Computed values

Calculations on trigonal BaSr2O3 (P-3m1, #164) with RPBE (remark: doubtful: it includes the strain energy of another functional's geometry) yield an E_f of -2.4 eV per atom.

Calculations on zinc-blende SiGe (pressurized to 4 GPa) with PET-OMat-S (machine-learned potential) yield a VRH shear modulus G of 54.09 GPa, a Young's modulus (Voigt–Reuss–Hill average) of 134.8 GPa, a single-crystal elastic constant C11 of 140.5 GPa, a single-crystal elastic constant C12 of 62.66 GPa and a single-crystal elastic constant C44 of 67.42 GPa.